Simulation summary

Crystal & Symmetry & System & Functional & Remark & Result \\
\hline
calcium nickel iridium germanide Ca$_{2}$NiIr$_{3}$Ge$_{4}$ & P$\bar{4}$m2 & - & r2SCAN meta-GGA & - & field gradient Vzz (Ca) 1.41 ×10²¹ V/m²; field gradient's asymmetry (Ca) 0.29; quadrupole coupling size (Ca) 1.39 MHz; highest NQR line (Ca) 0.296 MHz; field gradient Vzz (Ni) -2.13 ×10²¹ V/m²; field gradient's asymmetry (Ni) 0.00 \\
C$_{30}$H$_{28}$O$_{4}$S$_{4}$ & P$\bar{1}$ & - & r²SCAN+rVV10 & - & hole mass (at 9° from [011]) 6.4 m_e; hole mass (at 4° from [01−1]) 12 m_e \\
barium iridium arsenide BaIrAs$_{2}$ & Cmcm & 193Ir Mössbauer resonance & r2SCAN meta-GGA & - & isomer shift against Ir metal (Ir) 0.00 mm/s \\
francium potassium copper arsenide FrK$_{2}$Cu$_{3}$As$_{2}$ & R$\bar{3}$m & - & r²SCAN+rVV10 & - & energy above hull 0.0 meV/atom; density 5.17 g/cm³; formation energy with spin-orbit coupling -0.376 eV/atom \\
VOF2 & P1 & - & r²SCAN+U & - & computed band gap 1.31 eV \\
SrCa7Mn7TiO21 & P1 & - & r²SCAN+U & - & mean Bader charge (Sr) 1.58 e; mean Bader charge (Ca) 1.60 e; mean Bader charge (Mn) 1.78 e; mean Bader charge (Ti) 2.19 e; mean Bader charge (O) -1.31 e \\
cobalt platinum silicide Co$_{2}$PtSi$_{4}$ & R$\bar{3}$m & - & r2SCAN meta-GGA & - & absorption of a small sphere in water (400 to 700 nm) 18 μm²/μm³; absorption of a small sphere in water (700 to 1350 nm) 6.6 μm²/μm³ \\
copper nickel oxide CuNiO$_{2}$ & P6$_{3}$/mmc & - & r²SCAN+U & - & formation energy -0.89 eV/atom \\
lanthanum chromium selenide LaCr$_{4}$Se$_{8}$ & R$\bar{3}$m & - & HSE06 hybrid DFT & - & computed band gap 0.00 eV \\
Rb2HgZrCl6 & R-3 & - & r²SCAN+rVV10 & - & volume 32.0 Å³/atom \\
C$_{7}$H$_{8}$BiBr$_{3}$Te & P2$_{1}$/c & - & r²SCAN+rVV10 & - & distance to the next valence band 0.00 eV \\
lanthanum actinium sulfide LaAcS$_{4}$ & Cm & - & r²SCAN+rVV10 & - & electron effective mass 0.65 m_e \\
HfZrSn & P-62m & - & r2SCAN meta-GGA & - & bulk modulus 118 GPa \\
VSb(PO4)2 & P21/m & - & r²SCAN+U & - & quadrupole coupling size (Sb) 359 MHz; highest NQR line (Sb) 106 MHz \\
calcium copper oxide CaCuO$_{2}$ & Cmcm & - & r2SCAN meta-GGA & - & bulk over shear modulus 2.21; longitudinal sound speed 6.42 km/s; transverse sound speed 3.41 km/s; mean sound speed 3.81 km/s; Debye temperature 489 K; minimum lattice thermal conductivity 1.4 W/(m K) \\
Cs₂PbPuO₆ & No. 12 & - & r²SCAN shifted to the HSE06 gap & - & refractive index at 589 nm (along b) 2.73; refractive index at 589 nm (at 25° from a) 2.82; refractive index at 589 nm (at 36° from c) 3.08 \\
Ag4Zn3Ga & P4/mmm & - & r2SCAN meta-GGA & - & wavelength (dip in reflectance) 500 nm; reflectance (dip in reflectance) 69 % \\
PdPt2Zn4 & I4/mmm & - & r2SCAN meta-GGA & - & mean Bader basin volume (Pd) 18.1 Å³; mean Bader basin volume (Pt) 20.1 Å³; mean Bader basin volume (Zn) 12.4 Å³ \\
barium lanthanum sulfide BaLa$_{3}$S$_{4}$ & P6$_{3}$/mmc & - & r²SCAN+rVV10 & - & band centre from the Fermi level (filled shells, S 3p) -4.40 eV \\
lanthanum magnesium nickel arsenide La$_{2}$MgNi$_{3}$As$_{4}$ & P$\bar{4}$m2 & - & r2SCAN meta-GGA & - & unscreened plasma energy of free electrons 2.69 eV; least unscreened plasma energy over polarisations 2.14 eV; lowest plasmon 16.01 eV; sunlight absorbed by an opaque piece 51 %; daylight through a 10 nm film 27 %; width of hyperbolic range 0.00 eV \\
C$_{14}$H$_{15}$NO$_{2}$ & P2$_{1}$ & - & r²SCAN+rVV10 & - & electrons per atom (filled shells, N 2p) 3.6; band centre from the valence band top (filled shells, N 2p) -6.31 eV \\
C$_{14}$H$_{8}$O$_{3}$ & P2$_{1}$2$_{1}$2 & - & r²SCAN+rVV10 & - & electron mass (along c) 2.6 m_e; electron mass (along a) 2.9 m_e \\
C$_{9}$H$_{19}$ClN$_{2}$O$_{2}$S$_{2}$Si & Pc & - & r²SCAN+rVV10 & - & electron effective mass 22.00 m_e \\
intermetallic MnRh$_{5}$Ir$_{2}$ & I4/mmm & - & r2SCAN meta-GGA & metallic, and in good metals electrons carry most of the heat & bulk over shear modulus 1.69; longitudinal sound speed 5.74 km/s; transverse sound speed 3.30 km/s; mean sound speed 3.67 km/s; Debye temperature 454 K; minimum lattice thermal conductivity 1.2 W/(m K) \\